- MeCHO adsorbed on α-cristobalite SiO2(101) with 4.9 single silanols per nm², coverage 0.61 per nm², reacted: C2H5O2 (with OH from the surface, on Si): r2SCAN+rVV10 (remark: this method missed its lab check; other products may be lower) reactive adsorption energy from the gas (negative if exothermic) -0.92 eV
- hexagonal gallium nitride, H interstitial defect (H_{i}), charge -1, no free-carrier scattering, 1e20 defects/cm³, averaged over directions: r2SCAN + T-matrix and Boltzmann transport (remark: this method missed its lab check on dopants that give free carriers; the defect's scattering is probably a little low) reduction of the lattice thermal conductivity at 300 K 34 %, added thermal resistivity at 300 K 2.2 m K/kW
- formerly bare TiN(100) after exchanging 5.6 N per nm² for Cl at 3 Cl per N, removal of one surface atom as TiCl2(g), 0.71 nm² cell: RPBE//r2SCAN+rVV10 (remark: not checked against measurements; a rebuilt layer, which a real surface needn't reach; an upper bound) removal energy (at the easiest site found, with any ligands taken from the surface) 1.90 eV
- fluorinated β-phase Ga2O3(010) with 11.6 F per square nanometre, reaction Ga* + 3 F* + 3 HI(g) → Ga vacancy + GaI3(g) + 3 HF(g) at a top Ga atom (originally bonded to 3 F and 2 O), 1.37 nm² cell: r2SCAN+rVV10 (remark: this method missed its lab check on which materials etch; the surface is metastable, as it has a lower form) overall reaction energy per atom removed 3.25 eV
- the gas-phase ion-pair formation e⁻ + RuCl2Br2 → RuCl2Br⁺ + Br⁻ + e⁻: r2SCAN-D4//ωB97X-D3(BJ) (remark: not checked against measurements; a ground state's spin is unsure) thermochemical threshold energy at 0 K 7.94 eV
- gaseous MoF3Cl3, name: trichlorotrifluoromolybdenum: r2SCAN-D4//ωB97X-D3(BJ) (remark: not checked against measurements) vertical ionization energy 11.26 eV, adiabatic ionization energy 10.59 eV, vertical electron affinity 3.90 eV, adiabatic electron affinity 4.28 eV, anion vertical detachment energy 4.35 eV
- O2 on amorphous Si2N2O with 1.7 NH2/nm², 3.4 OH/nm² and 3.4 NH/nm², coverage 0.85 per nm², intact: r2SCAN+rVV10 (remark: one small patch, and a learned potential made the glass; the surface is metastable, as it has a lower form; at best metastable, as a reacted form is lower in r2SCAN+rVV10) net Bader charge on the adsorbate -0.02 e, vacuum level shift on adsorption 0.01 eV, magnitude of the adsorbate's Hirshfeld spin moment 1.97 μB
- Ru(0001) slab with H adatoms in threefold fcc sites at full monolayer coverage, O atom (in HO4Ru; bonded to Ru; one of 2 alike) of reacted RuO4 (turned into HO4Ru (with H from the slab, on Ru)), coverage 0.99 per nm²: PBEsol ΔSCF on r2SCAN+rVV10 geometries (remark: not checked against measurements; other products may be lower) core-level O 1s binding-energy shift (relative to O bonded to Ru in gaseous RuO4, after adding the adsorbate-free surface's work function) -4.85 eV
- InGaZnO4 in P2/m, Ga on Zn's site next to a vacancy of Zn, Ga and Zn ordered in rows, charge 0, spin 1/2, about Cs symmetry, nucleus: O with 1 Zn at 2.02 Å and 3 In at 2.15 to 2.19 Å, 2.71 Å from the atom with the most spin: r2SCAN on HSE06 geometries (remark: this charge is never the stable one) net spin on the atom (in its Voronoi cell) 0.065 electrons
- gas-phase electron-impact dissociative ionization Ge2H6 + e⁻ → H⁺ + GeH2(GeH3) + 2e⁻: PBE0-D3(BJ)//ωB97X-D3(BJ) (remark: not checked against measurements) thermochemical threshold energy at 0 K 16.99 eV
- gaseous Mo(NtBu)2, name: bis(tert-butylimido)molybdenum: ωB97M-V//ωB97X-D3(BJ) (remark: a ground state's spin is unsure) ground-state spin multiplicity 3
- gaseous V(NH2), name: amidovanadium: PBE0-D3(BJ)//ωB97X-D3(BJ) (remark: the triplet is spin-contaminated, so the true gap may differ much) electronic energy of the triplet relative to the quintet 0.71 eV
- clean W(110) surface, reaction Hf(NEtMe)4 → Hf(NEtMe)3* + NEtMe* (Hf(NEtMe)4 = tetrakis(ethylmethylamido)hafnium) at a full inhibitor layer of acetic acid (bound by AcOH → C2H3O2* + ½ H2; 7.4 per nm²), 1.48 nm² cell, gas at 10 Pa: transition-state theory on optB88-vdW//r2SCAN+rVV10 (remark: not checked against measurements; a surface atom is drawn up, over an unknown barrier; from a constrained structure, not a true saddle; the final products' energy is unknown; the inhibitors move aside, over an unknown barrier; with estimated vibrations) log10 of the net rate per site in s⁻¹, ignoring competing reactions (150 °C) -81.5, log10 of the net rate per site in s⁻¹, ignoring competing reactions (250 °C) -67.2, log10 of the net rate per site in s⁻¹, ignoring competing reactions (350 °C) -57.6
- gas-phase ligand exchange Ti(CH3CH(CH3)O)4 + AlH3 → TiH(CH3CH(CH3)O)3 + AlH2(CH3CH(CH3)O): PBE0-D3(BJ)//ωB97X-D3(BJ) (remark: not checked against measurements) reaction enthalpy at 298 K 14.9 kJ/mol
- gaseous InMe2I, name: iododimethylindium: ωB97M-V//ωB97X-D3(BJ) I 5p share of the orbital emptied by vertical ionization 85 %, C 2p share of the orbital emptied by vertical ionization 12 %, root-mean-square radius of the orbital emptied by vertical ionization 2.0 Å
- polar orthorhombic (Pca2_1) HfO2, Gd on 6.25% of cation sites, Ce on 3.12% of cation sites, compensating O vacancies on 1.56% of O sites, stress-free, one quasi-random Hf29Gd2CeO63 cell, uniform polarization reversal with the polar and spacer layers swapping roles: HSE06 on r2SCAN+rVV10 geometries (remark: not checked against measurements; may be too low, as this method's own top may lie elsewhere; another path to the same state is lower) switching barrier 50.4 meV per formula unit